Task: estimate the hybrid DFT (HSE06) result for the (101) surface of LaZnPO (space group P4/nmm) (ending in P over ZnO, from the bulk band edges).
Answer: electron affinity 3.56 eV

Q: What does hybrid DFT (HSE06) give for the (101̄2) facet of trigonal ZnFeIrO₆ (space group P3̄1c) (top layer O, then 2 O, O and FeIr, from the bulk band edges)?
A: The electron affinity is 5.88 eV.

Q: What does r2SCAN+rVV10 give for the (001) facet of monoclinic C₄H₆DyFO₆ (space group C2/m) (top layer half a plane of F, then 2 H, from the bulk band edges) (remark: 4f levels left out)?
A: The electron affinity is 2.58 eV.

Q: What does DFT (r2SCAN) give for the (100) facet of monoclinic AgPdZr₂F₁₁ (space group C2/m) (top layer F, then F and 2 F, from the bulk band edges)?
A: The electron affinity is 5.94 eV.